How well do first-principles methods describe U2Mn3Si5 (P4/mnc)?

Density
- calculated, r2SCAN: 8.4 g/cm³
- lab: 8.45 g/cm³ (tetragonal, directly measured, not X-ray)